DFT results

## Ga₅PAsSb₃ (space group R3m), (101̄0) plane strained biaxially by +1.6%
BEEF-vdW results
lowest optical-branch frequency at the BZ center (negative for an imaginary mode): 36.27 cm⁻¹